1. NiGe3P4 in I-42m, temperature: 600 K: r²SCAN median free path (heat carriers) 120 nm, median speed (heat carriers) 3.3 km/s, median lifetime (heat carriers) 35 ps
2. MgMnInO4 in P4_122, temperature: 300 K: r²SCAN+U median free path (heat carriers) 100 nm, median speed (heat carriers) 3.5 km/s, median lifetime (heat carriers) 24 ps
3. Sm2ZrS5 in Pnma, temperature: 300 K: r²SCAN median free path (heat carriers) 52 nm, median speed (heat carriers) 2.7 km/s, median lifetime (heat carriers) 15 ps
4. β-yttrium disilicate in C2/m, temperature: 600 K: r²SCAN median free path (heat carriers) 12 nm, median speed (heat carriers) 3.5 km/s, median lifetime (heat carriers) 3.0 ps